ωB97M-V/SMD//B3LYP-D4 gives Si–Si bond scission in Si(SiH₃)₂F-SiH₃ (Si cluster model) by aqueous F⁻ in the presence of NH₄⁺ (1 M pre-complexed etchant, +3 explicit H2O, associative route) (remark: this method missed its lab check; no saddle was found, so a constrained structure stands in for it) an electronic energy of the second transition state relative to the separated reactants (Si-Si breaks) of 16.5 kJ/mol.